Computed values

Formula, Case, Method, Remark, Result
4H-CSi, "O_C-N_C, hexagonal and quasi-cubic C sites, net spin 1 μB at charge 0 and 0 μB at charge -1, metastable configuration at charge 0", DD-r2SCAN, one charge is never the lowest (negative U); it has rearranged away from the named sites, ΔQ (0/-1) 4.50 amu^½ Å; largest single-atom relaxation between charge states 0 and -1 0.90 angstrom
amorphous InGaZnO4 with a low mass density of 5.53 g cm⁻³, "O atom (bonded to 2 In and 1 Ga; 3.04 Å from the defect) at an O vacancy with one H 2.2 Å away (charge -1; as H on metal; the missing O was bonded to 2 In and 1 Ga; the metals nearest to the vacant site are In at 1.4 Å, In at 1.9 Å, Ga at 2.9 Å, Zn at 3.0 Å and Ga at 3.1 Å)", HSE06 on r2SCAN geometries, "such values missed their lab check; a learned potential made the glass; it may ionize in a larger cell; metals trap two of the electrons, and in HSE06 such forms are almost never as stable as charge +1", ¹⁷O quadrupole coupling constant (C_Q) 6.05 MHz